DFT results

According to r2SCAN+rVV10, an isolated Co adatom on Ir(111) covered with 0.25 ML of Cl (remark: this method missed its lab check on metal adatoms; the slab's magnetism may be an artefact; the added element's arrangement is assumed) has an adatom binding energy relative to the free atom (negative = bound) of -4.990 eV. At the r2SCAN+rVV10 level, a single Cl atom adsorbed on Mo(100) (remark: not checked against measurements; the slab's magnetism may be an artefact) shows an adatom binding energy relative to the free atom (negative = bound) of -4.829 eV. At the r2SCAN+rVV10 level, a single Mo adatom on Al(111) with Ge in a quarter of its top layer (remark: this method missed its lab check on metal adatoms; the adatom is metastable, as it's lower once it enters or rearranges the surface; functionals disagree on its spin; the added element's arrangement is assumed) shows an adatom binding energy relative to the free atom (negative = bound) of -2.866 eV. At the r2SCAN+rVV10 level, a single Au adatom on 1.5% biaxially tensile-strained Cu(110) (remark: this method missed its lab check on metal adatoms) shows an adatom binding energy relative to the free atom (negative = bound) of -4.065 eV. At the RPBE level, a single Co atom adsorbed on Au(100) (remark: the same calculation in r2SCAN+rVV10 missed its lab check on metal adatoms) shows an adatom binding energy relative to the free atom (negative = bound) of -2.918 eV.